Computed values

(0001)-oriented ruthenium with 4.0 × 10¹⁴ oxygen atoms/cm² added to its bare surface, recoil ejection of O from the surface, single trajectory, topmost O bonded to 3 Ru atoms of the slab and given 6.472 eV of kinetic energy along the outward normal, 0.76 nm² supercell, T = 0 K / r²SCAN molecular dynamics / height gained by the oxygen atom after 6.33 fs: 0.53 Å / height gained by the oxygen atom after 14.24 fs: 1.06 Å / height gained by the oxygen atom after 25.95 fs: 1.58 Å / height gained by the oxygen atom after 40.03 fs: 2.01 Å / height gained by the oxygen atom after 64.03 fs: 2.52 Å
rearranged form of amorphous SiO2 with OH, recoil ejection of O from the surface, kick along the outward normal to the O atom, which has 2 O-Si bonds to the surface and lies 1.59 Å below the highest atom, 1.45 nm² cell at 0 K, one trajectory after a recoil of 12.58 eV / r²SCAN molecular dynamics (remark: a learned potential made the glass) / height gained by the oxygen atom after 4.5 fs: 0.54 Å / height gained by the oxygen atom after 9.73 fs: 1.07 Å / height gained by the oxygen atom after 15.32 fs: 1.50 Å / height gained by the oxygen atom after 23.79 fs: 2.03 Å / height gained by the oxygen atom after 32.79 fs: 2.50 Å / height gained by the oxygen atom after 44.79 fs: 3.05 Å
initially bare TiN(100), then modified (added O: 5.6 per nm²), recoil ejection of O from the surface, kick along the outward normal to the O atom, which has 2 O-Ti bonds to the surface and is outermost, 0.71 nm² cell at 0 K, one trajectory after a recoil of 9.942 eV / r²SCAN molecular dynamics / height gained by the oxygen atom after 5.08 fs: 0.54 Å / height gained by the oxygen atom after 11.17 fs: 1.06 Å / height gained by the oxygen atom after 17.88 fs: 1.50 Å / height gained by the oxygen atom after 27.99 fs: 2.03 Å / height gained by the oxygen atom after 40.73 fs: 2.56 Å / height gained by the oxygen atom after 53.53 fs: 3.01 Å
bare α-Al2O3(1-102), recoil ejection of O from the surface, single trajectory, topmost O bonded to 3 Al atoms of the slab and given 11.69 eV of kinetic energy along the outward normal, 1.22 nm² supercell, T = 0 K / r²SCAN molecular dynamics / height gained by the oxygen atom after 4.62 fs: 0.54 Å / height gained by the oxygen atom after 9.76 fs: 1.07 Å / height gained by the oxygen atom after 14.81 fs: 1.51 Å / height gained by the oxygen atom after 22.38 fs: 2.04 Å / height gained by the oxygen atom after 32.19 fs: 2.56 Å / height gained by the oxygen atom after 44.05 fs: 3.07 Å